Calculations on single Pb atom on freestanding pristine monolayer MoSe2 in the 1H phase (activated state for permeation through the membrane) with r2SCAN+rVV10 yield a deformation energy of the sheet of 7.09 eV.
With r2SCAN+rVV10, we obtain for one V atom on free-standing monolayer 1H-MoTe2 with one Te vacancy in the upper face (at the transition state for passing through) (remark: the top is a crossing of two electronic states) a deformation energy of the sheet of 0.99 eV.
With r2SCAN+rVV10, we obtain for free-standing defect-free h-BN monolayer with one In adatom, at 4% biaxial tensile strain (activated state for permeation through the membrane) a deformation energy of the sheet of 11.76 eV.
Calculations on one Nb atom on a free-standing trigonal-prismatic (1H) MoTe2 monolayer lacking one Te atom in the upper face and the Te atom directly beneath it (activated state for permeation through the membrane) with r2SCAN+rVV10 yield a deformation energy of the sheet of 3.07 eV.
Calculations on one Xe atom on free-standing monolayer h-BN with a 16-atom hole (four rings, fused as in pyrene) whose 10 rim atoms each carry one H (defect relaxes to a structure with nonequivalent sides, one referred to as upper, at the TS for threading through) with r2SCAN+rVV10 yield a deformation energy of the sheet of 0.00 eV and a net spin moment of 0.00 μB.
With r2SCAN+rVV10, we obtain for individual Zr atom on a free-standing 1H-MoSe2 membrane with a hole of one Mo atom and the six Se atoms bonded to it (activated state for permeation through the membrane) a deformation energy of the sheet of 2.60 eV.
With r2SCAN+rVV10, we obtain for one Sr atom on free-standing single-layer 1T-PtSe2 with one Pt atom removed (activated state for permeation through the membrane) a deformation energy of the sheet of 1.47 eV.